Q: What does r2SCAN meta-GGA give for rhombohedral thallium bismuth selenide TlBiSe2 (R-3m, No. 166)?
A: The lattice constant a is 4.278 Å, the lattice constant c is 22.83 Å, the density is 7.866 g/cm³ and the mean distance to the nearest neighbour is 3.047 Å.
Measurements on TlBiSe2 (R-3m) find a = 4.24, c = 22.33 Å (rhombohedral, hexagonal axes).

Q: What does DFT (PBEsol) give for orthorhombic Ni-Ga-Bi compound Ni2GaBi (Pmc21, No. 26) (-2.4% [001] uniaxial strain)?
A: The lattice constant a is 3.734 Å, the lattice constant b is 6.071 Å, the lattice constant c is 5.576 Å, the density is 10.40 g/cm³, the mean distance to the nearest neighbour is 2.444 Å and the shortest distance from Bi to its first shell of neighbours is 2.603 Å.

Task: estimate the DFT-LDA result for trigonal InAlAsSb (P3m1, No. 156) (-3% [11-20] uniaxial strain).
Answer: lattice constant a 4.267 Å, lattice constant c 7.117 Å, density 5.117 g/cm³, mean distance to the nearest neighbour 2.575 Å, shortest distance from As to its first shell of neighbours 2.520 Å and longest distance from As to its first shell of neighbours 2.612 Å

Task: estimate the r2SCAN meta-GGA result for a 2D slab of ordered W0.5Mo0.5S2 (uniaxial strain of +2% in the sheet plane, transverse to the shortest primitive vector).
Answer: lattice constant a 3.169 Å, lattice constant b 5.627 Å, mean distance to the nearest neighbour 2.408 Å, height between the outermost atoms 3.097 Å, shortest distance from S to its first shell of neighbours 2.407 Å and longest distance from S to its first shell of neighbours 2.434 Å

Q: What does DFT (PBEsol) give for orthorhombic ruthenium cobalt nickel silicide RuCo2NiSi8 (Cmmm, No. 65)?
A: The lattice constant a is 7.594 Å, the lattice constant b is 10.99 Å, the lattice constant c is 3.785 Å, the density is 5.283 g/cm³, the mean distance to the nearest neighbour is 2.312 Å and the shortest distance from Si to its first shell of neighbours is 2.281 Å.

Task: estimate the DFT (PBEsol) result for HfZrO4 (Pc) (-1% biaxial strain in the (001) plane).
Answer: lattice constant a 4.997 Å, lattice constant b 4.976 Å, lattice constant c 5.268 Å, density 8.460 g/cm³, mean distance to the nearest neighbour 2.052 Å and shortest distance from O to its first shell of neighbours 2.020 Å

Q: What does DFT (PBEsol) give for trigonal Hf2Zr4CB5 (P3m1, No. 156) (-1% [0001] uniaxial strain)?
A: The lattice constant a is 3.391 Å, the lattice constant c is 16.64 Å, the density is 7.893 g/cm³, the mean distance to the nearest neighbour is 2.382 Å, the shortest distance from Hf to its first shell of neighbours is 2.329 Å and the longest distance from Hf to its first shell of neighbours is 2.439 Å.

Q: What does r2SCAN meta-GGA give for orthorhombic Ag-In-Sn compound Ag6InSn (Pmm2, No. 25) (ε_biax = +1% in the (100) plane)?
A: The lattice constant a is 2.991 Å, the lattice constant b is 9.588 Å, the lattice constant c is 5.408 Å, the density is 9.430 g/cm³, the mean distance to the nearest neighbour is 2.908 Å and the shortest distance from Ag to its first shell of neighbours is 2.869 Å.

Task: estimate the PBE+D3(BJ) result for trigonal tin platinum sulfide SnPt2S6 (P-3m1, No. 164) (ε_biax = -2% in the (0001) plane).
Answer: lattice constant a 3.529 Å, lattice constant c 15.80 Å, density 6.833 g/cm³, mean distance to the nearest neighbour 2.436 Å, shortest distance from Sn to its first shell of neighbours 2.546 Å and longest distance from Sn to its first shell of neighbours 2.546 Å

Q: What does DFT (PBE) give for CoPtNi2 (P4mm)?
A: The lattice constant a is 2.635 Å, the lattice constant c is 7.057 Å, the density is 12.59 g/cm³ and the mean distance to the nearest neighbour is 2.521 Å.

Q: What does DFT (PBEsol) give for hexagonal LaBr3 (ε_biax = +1.2% in the (0001) plane)?
A: The lattice constant a is 8.016 Å, the lattice constant c is 4.399 Å, the density is 5.137 g/cm³, the mean distance to the nearest neighbour is 3.054 Å, the shortest distance from Br to its first shell of neighbours is 3.054 Å and the longest distance from Br to its first shell of neighbours is 3.172 Å.
As measured, unstrained LaBr3 (P63/m) has a density of 5.1 g/cm³. As measured, unstrained LaBr3 (Y(OH)3 type, P63/m) has a = 7.97, c = 4.51 Å.

Task: estimate the DFT (PBEsol) result for Pb2ZrTiO6 (R3m).
Answer: lattice constant a 5.703 Å, lattice constant c 14.16 Å, density 8.110 g/cm³ and mean distance to the nearest neighbour 2.050 Å